RPBE run on ZrSn2 (P6222), (11-21) surface finished: DFT (RPBE) adsorption energy for N* = -1.03 eV
RPBE run on Y5Se2S5(001) slab (No. 12) finished: DFT (RPBE) adsorption energy for N* = -0.14 eV
RPBE run on La2Ru2Sn(11-1) slab (No. 15) finished: DFT (RPBE) adsorption energy for N* = -0.76 eV
RPBE run on Sr4Zn2O(001) slab (No. 129) finished: DFT (RPBE) adsorption energy for N* = -0.50 eV
RPBE run on Mo2OsIrN (Pmma), (100) surface, slab: large finished: DFT (RPBE) adsorption energy for N* = -0.54 eV, DFT (RPBE) adsorption energy for O* = 0.24 eV, DFT-RPBE ΔΔE_ads(N − O) = -0.78 eV
RPBE run on Fe14GaSi(001) slab (No. 123) finished: DFT (RPBE) adsorption energy for N* = -1.11 eV
RPBE run on HoNi4Au (F-43m), (111) surface finished: DFT (RPBE) adsorption energy for N* = -0.73 eV
RPBE run on ZrTc4Ge2 (P42/mnm) (remark: −0.77 eV on another face) finished: DFT (RPBE) adsorption energy for N* = -1.11 eV